First-principles data

HSE06 gives Au substituting for Cd in BaCdS2 (Pnma) (1 in 8) a calculated largest gap near E_F of 2.211 eV and a calculated gap between the highest occupied and lowest unoccupied levels of 0.000 eV.
HSE12 gives Bi on the Si site (site 2 of 3) in VSiC2 (P3m1) (substitution level 1/12) a DOS near E_F (about ±0.4 eV) of 0.171 states/eV per atom.
LDA gives Ir2InGa (110) (P4/mmm) (12.6 Å thick) a work function φ of 5.12 eV.
mTASK gives the (010) surface of Cd3Se2Te (Fdd2) (13.2 Å film) an electron affinity of 3.29 eV.
r2SCAN gives a neutral missing N atom in Mn3AgN (P-4m2) (30-atom supercell, elemental reference states) an energy of formation of 1.70 eV.
HSE06+D3(BJ) gives Pt5S4Se6 (P3m1) a calculated largest gap near E_F of 0.351 eV and a calculated gap between the highest occupied and lowest unoccupied levels of 0.351 eV.
r2SCAN gives K on the Cs site (8-fold site) in Cs3MnH5 (I4/mcm) (substitution level 1/12) a substitutional energy of 0.13 eV.
AM05 gives Mo substituting for Zr (14-fold site) in Zr3GeN (Cmcm) (1 in 18) a DOS near E_F (about ±0.4 eV) of 0.469 states/eV per atom.
r2SCAN predicts that a neutral missing Cu atom in Ag6Cu (I4/mmm) (35-atom host supercell) has a mean outward NN displacement Δr around the defect of -0.025 Å and a maximum host-atom displacement Δr_max of 0.100 Å.
r2SCAN predicts that Ag on the Au site in YNiAu (P21/c) (substitution level 1/8) has a DOS near E_F (about ±0.4 eV) of 0.629 states/eV per atom.
BEEF-vdW predicts that Ta2PtAl3 (P63/mmc) has a cell volume per atom of 15.7 Å³ per atom.
HSE06 gives Sc2Al4As5Se (C2) an E_form of -0.73 eV per atom.